Calculations on Fe2GaB2 [Pmmn] with r²SCAN yield a mass density of 7.19 g/cm3, a signed distance to the hull of all other phases (positive above) of 109 meV/atom, an E_coh per atom of 5.01 eV per atom and an electronic density of states at the Fermi level N(EF) of 0.31 per eV per atom.

Calculations on Sc2Ga4O9 [P-3c1] with r²SCAN yield a mass density of 5.51 g/cm3, a signed distance to the hull of all other phases (positive above) of 51 meV/atom and an E_coh per atom of 5.63 eV per atom.

Calculations on wurtz-stannite Li2CdSiS4 with r²SCAN yield a mass density of 2.84 g/cm3, a signed distance to the hull of all other phases (positive above) of -31 meV/atom and an E_coh per atom of 3.73 eV per atom. Measurements on it find a density of 2.88 g/cm³ (orthorhombic, X-ray density).

With r²SCAN+rVV10, we obtain for Rb3Sc8S12 [P-3m1] a mass density of 3.22 g/cm3, a signed distance to the hull of all other phases (positive above) of 20 meV/atom, an E_coh per atom of 5.29 eV per atom and an electronic density of states at the Fermi level N(EF) of 0.29 per eV per atom.

With r²SCAN, we obtain for KTlIn2Ta3WO12 [P-1] a mass density of 7.80 g/cm3, an E_coh per atom of 6.09 eV per atom and an electronic density of states at the Fermi level N(EF) of 0.14 per eV per atom.

With r²SCAN, we obtain for HfPt5Al [P4/mmm] a mass density of 17.41 g/cm3, a signed distance to the hull of all other phases (positive above) of 14 meV/atom, an E_coh per atom of 6.51 eV per atom and an electronic density of states at the Fermi level N(EF) of 0.28 per eV per atom.

With r²SCAN, we obtain for Hf4C2N [C2/m] a mass density of 12.86 g/cm3, a signed distance to the hull of all other phases (positive above) of 96 meV/atom, an E_coh per atom of 7.69 eV per atom and an electronic density of states at the Fermi level N(EF) of 0.31 per eV per atom.

With r²SCAN, we obtain for MgBeO2 [I-42d] a mass density of 3.00 g/cm3, a signed distance to the hull of all other phases (positive above) of 150 meV/atom and an E_coh per atom of 5.62 eV per atom.

Calculations on Ag2Hg2PdF18 [P-3] with r²SCAN+rVV10 yield a mass density of 5.67 g/cm3, a signed distance to the hull of all other phases (positive above) of 16 meV/atom and an E_coh per atom of 2.41 eV per atom.

Calculations on Ba2ZrTiS6 [Pc] with r²SCAN yield a mass density of 4.23 g/cm3, a signed distance to the hull of all other phases (positive above) of 28 meV/atom and an E_coh per atom of 5.22 eV per atom.

Calculations on Ni2Cu4Ag4Al5 [I4/mmm] with r²SCAN yield a mass density of 7.61 g/cm3, a signed distance to the hull of all other phases (positive above) of 43 meV/atom, an E_coh per atom of 3.89 eV per atom and an electronic density of states at the Fermi level N(EF) of 0.23 per eV per atom.

Calculations on CuNbO3 [R-3] with r²SCAN yield a mass density of 5.97 g/cm3, a signed distance to the hull of all other phases (positive above) of 106 meV/atom and an E_coh per atom of 5.84 eV per atom.

Calculations on Mn7Ni2Al7 [P4/mmm] with r²SCAN yield a mass density of 5.39 g/cm3, a signed distance to the hull of all other phases (positive above) of 12 meV/atom, an E_coh per atom of 3.93 eV per atom and an electronic density of states at the Fermi level N(EF) of 0.45 per eV per atom.

With r²SCAN, we obtain for Pa4N5Te3 [P4/nmm] a mass density of 9.15 g/cm3, a signed distance to the hull of all other phases (positive above) of -4 meV/atom, an E_coh per atom of 6.42 eV per atom and an electronic density of states at the Fermi level N(EF) of 0.36 per eV per atom.

Calculations on LaPd2 [Fd-3m] with r²SCAN yield a mass density of 9.72 g/cm3, a signed distance to the hull of all other phases (positive above) of 57 meV/atom, an E_coh per atom of 4.85 eV per atom and an electronic density of states at the Fermi level N(EF) of 0.41 per eV per atom.

Calculations on HfTaN3 [Ibca] with r²SCAN yield a mass density of 11.01 g/cm3, a signed distance to the hull of all other phases (positive above) of -32 meV/atom and an E_coh per atom of 7.32 eV per atom.

With r²SCAN, we obtain for Th5N4H8 [R-3m] a mass density of 8.96 g/cm3, a signed distance to the hull of all other phases (positive above) of 31 meV/atom and an E_coh per atom of 5.13 eV per atom.

With r²SCAN, we obtain for CrZr2V2O12 [Pbcn] a mass density of 3.01 g/cm3, a signed distance to the hull of all other phases (positive above) of -5 meV/atom and an E_coh per atom of 6.20 eV per atom.

Calculations on BaCu2O4 [Cmmm] with r²SCAN+U yield a mass density of 4.98 g/cm3 and a signed distance to the hull of all other phases (positive above) of -24 meV/atom.

With r²SCAN, we obtain for Mn2Fe6AuN9 [R-3m] a mass density of 6.56 g/cm3, a signed distance to the hull of all other phases (positive above) of 99 meV/atom, an E_coh per atom of 4.63 eV per atom and an electronic density of states at the Fermi level N(EF) of 0.17 per eV per atom.

With r²SCAN, we obtain for orthorhombic beryllium silicon nitride a mass density of 3.24 g/cm3, a signed distance to the hull of all other phases (positive above) of -145 meV/atom and an E_coh per atom of 5.90 eV per atom. As measured, BeSiN2 (Pna21) has a density of 3.24 g/cm³ (298 K, X-ray).

Calculations on Ru2TaIn [Fm-3m] with r²SCAN+rVV10 yield a mass density of 13.15 g/cm3, a signed distance to the hull of all other phases (positive above) of -95 meV/atom and an E_coh per atom of 6.49 eV per atom.

Calculations on BeGaSiN3 [C222] with r²SCAN yield a mass density of 4.44 g/cm3, a signed distance to the hull of all other phases (positive above) of 54 meV/atom and an E_coh per atom of 5.38 eV per atom.

Calculations on ThGeTe [I4/mmm] with r²SCAN yield a mass density of 8.72 g/cm3, a signed distance to the hull of all other phases (positive above) of 10 meV/atom, an E_coh per atom of 5.16 eV per atom and an electronic density of states at the Fermi level N(EF) of 0.20 per eV per atom. Experiment gives ThGeTe (tetragonal) a density of 8.97 g/cm³ (powder, X-ray density).

With r²SCAN, we obtain for CrMn4Si2 [Ibam] a mass density of 5.80 g/cm3, a signed distance to the hull of all other phases (positive above) of 82 meV/atom, an E_coh per atom of 3.89 eV per atom and an electronic density of states at the Fermi level N(EF) of 0.53 per eV per atom.

With r²SCAN, we obtain for V5Ag [P4/nmm] a mass density of 6.99 g/cm3, an E_coh per atom of 4.33 eV per atom and an electronic density of states at the Fermi level N(EF) of 1.044 per eV per atom.

Calculations on Ca3Sc8In3Se8S8 [R-3m] with r²SCAN+rVV10 yield a mass density of 4.05 g/cm3, a signed distance to the hull of all other phases (positive above) of 44 meV/atom, an E_coh per atom of 5.04 eV per atom and an electronic density of states at the Fermi level N(EF) of 0.19 per eV per atom.

With r²SCAN, we obtain for Ca8Gd15AuO32 [C2/m] a mass density of 6.14 g/cm3, a signed distance to the hull of all other phases (positive above) of 98 meV/atom and an E_coh per atom of 6.39 eV per atom.

Calculations on Mn3CoN [Pm-3m] with r²SCAN yield a mass density of 6.55 g/cm3, a signed distance to the hull of all other phases (positive above) of 103 meV/atom, an E_coh per atom of 4.14 eV per atom and an electronic density of states at the Fermi level N(EF) of 0.41 per eV per atom.

Calculations on KNb12C8Se8 [P3m1] with r²SCAN yield a mass density of 5.91 g/cm3, a signed distance to the hull of all other phases (positive above) of 40 meV/atom, an E_coh per atom of 6.32 eV per atom and an electronic density of states at the Fermi level N(EF) of 0.19 per eV per atom.

Calculations on half-Heusler TaPtGa with r²SCAN yield a mass density of 13.58 g/cm3, a signed distance to the hull of all other phases (positive above) of -90 meV/atom and an E_coh per atom of 6.18 eV per atom.

Calculations on In4As3Se [I-42m] with r²SCAN+rVV10 yield a mass density of 5.37 g/cm3, a signed distance to the hull of all other phases (positive above) of 104 meV/atom, an E_coh per atom of 3.14 eV per atom and an electronic density of states at the Fermi level N(EF) of 0.27 per eV per atom.